At the DFT (r2SCAN) level, In2Pd4YCa (P-6m2, hexagonal) shows a stiffness coefficient c11 of 148 GPa, a stiffness coefficient c12 of 82.3 GPa, a stiffness coefficient c13 of 57.8 GPa, a stiffness coefficient c33 of 110 GPa and a stiffness coefficient c44 of 30.3 GPa.

At the DFT (r2SCAN) level, Mg4Pd5Sb4 (R3m) shows a stiffness coefficient c11 of 148 GPa, a stiffness coefficient c12 of 77.2 GPa, a stiffness coefficient c13 of 64.2 GPa, a stiffness coefficient c33 of 156 GPa, a stiffness coefficient c44 of 31.5 GPa and a stiffness coefficient c14 of 10.9 GPa.

According to DFT (r2SCAN), Ba4PdTaO8 (Cmmm) (remark: elastically unstable) has a stiffness coefficient c11 of 192 GPa, a stiffness coefficient c12 of 64.9 GPa, a stiffness coefficient c13 of 84.5 GPa, a stiffness coefficient c22 of 203 GPa, a stiffness coefficient c23 of 63.5 GPa and a stiffness coefficient c33 of 191 GPa.

According to DFT (r2SCAN), Zn2RhY2 (C2/c, monoclinic) has a stiffness coefficient c44 of 19.7 GPa, a stiffness coefficient c55 of 28.9 GPa, a stiffness coefficient c66 of 20.1 GPa, a stiffness coefficient c15 of -21.3 GPa, a stiffness coefficient c25 of 8.2 GPa and a stiffness coefficient c35 of -18.5 GPa.

According to DFT (r2SCAN), AgFeLa3 (C2/m, monoclinic) has a stiffness coefficient c44 of 14.8 GPa, a stiffness coefficient c55 of 13.3 GPa, a stiffness coefficient c66 of 16.2 GPa, a stiffness coefficient c15 of 2.5 GPa, a stiffness coefficient c25 of 1.4 GPa and a stiffness coefficient c35 of 2.7 GPa.

At the r2SCAN+U level, FeBaF5 (P21/c, monoclinic) shows a stiffness coefficient c11 of 101 GPa, a stiffness coefficient c12 of 32.6 GPa, a stiffness coefficient c13 of 44.5 GPa, a stiffness coefficient c22 of 99.1 GPa, a stiffness coefficient c23 of 29.4 GPa and a stiffness coefficient c33 of 91.7 GPa.

According to r2SCAN+U, V2GaO4 (I41/amd, tetragonal) has a stiffness coefficient c11 of 335 GPa, a stiffness coefficient c12 of 133 GPa, a stiffness coefficient c13 of 150 GPa, a stiffness coefficient c33 of 320 GPa, a stiffness coefficient c44 of 55.6 GPa and a stiffness coefficient c66 of 69.6 GPa.

According to DFT (r2SCAN), Nb2Ta3Ti2 (C2/m, monoclinic) has a stiffness coefficient c11 of 234 GPa, a stiffness coefficient c12 of 137 GPa, a stiffness coefficient c13 of 128 GPa, a stiffness coefficient c22 of 229 GPa, a stiffness coefficient c23 of 130 GPa and a stiffness coefficient c33 of 246 GPa.

At the DFT (r2SCAN) level, IrCeSb (Pnma, orthorhombic) shows a stiffness coefficient c11 of 151 GPa, a stiffness coefficient c12 of 61.8 GPa, a stiffness coefficient c13 of 76.1 GPa, a stiffness coefficient c22 of 191 GPa, a stiffness coefficient c23 of 121 GPa and a stiffness coefficient c33 of 191 GPa.

According to r2SCAN+rVV10, InBa4O2 (Ima2, orthorhombic) has a stiffness coefficient c11 of 51.4 GPa, a stiffness coefficient c12 of 16.6 GPa, a stiffness coefficient c13 of 9.3 GPa, a stiffness coefficient c22 of 56.5 GPa, a stiffness coefficient c23 of 24.3 GPa and a stiffness coefficient c33 of 41.2 GPa.

At the r2SCAN+rVV10 level, Ge3As2P (C2/m, monoclinic) shows a stiffness coefficient c44 of 25.3 GPa, a stiffness coefficient c55 of 22.5 GPa, a stiffness coefficient c66 of 36.1 GPa, a stiffness coefficient c15 of 16.3 GPa, a stiffness coefficient c25 of 8.9 GPa and a stiffness coefficient c35 of 20.0 GPa.

According to DFT (r2SCAN), Na4PuMo4O16 (I41/a) has a stiffness coefficient c16 of -6.1 GPa.

At the DFT (r2SCAN) level, Ga6InAg (Pmm2, orthorhombic) shows a stiffness coefficient c11 of 80.1 GPa, a stiffness coefficient c12 of 48.0 GPa, a stiffness coefficient c13 of 52.7 GPa, a stiffness coefficient c22 of 69.9 GPa, a stiffness coefficient c23 of 54.7 GPa and a stiffness coefficient c33 of 91.0 GPa.

According to DFT (r2SCAN), laurionite-type SrOHI has a stiffness coefficient c44 of 10.8 GPa, a stiffness coefficient c55 of 12.9 GPa and a stiffness coefficient c66 of 9.7 GPa.

According to DFT (r2SCAN), Pt3PdNb2 (Pmm2, orthorhombic) has a stiffness coefficient c11 of 389 GPa, a stiffness coefficient c12 of 214 GPa, a stiffness coefficient c13 of 121 GPa, a stiffness coefficient c22 of 357 GPa, a stiffness coefficient c23 of 215 GPa and a stiffness coefficient c33 of 413 GPa.

At the r2SCAN+rVV10 level, IrCoTe4 (P2/m, monoclinic) shows a stiffness coefficient c44 of 32.4 GPa, a stiffness coefficient c55 of 19.3 GPa, a stiffness coefficient c66 of 20.5 GPa, a stiffness coefficient c15 of -0.1 GPa, a stiffness coefficient c25 of 9.0 GPa and a stiffness coefficient c35 of -9.3 GPa.